NiPtAg4Cu10 intermetallic (space group Pm, #6) | EAM (force field) | bulk modulus K 121 GPa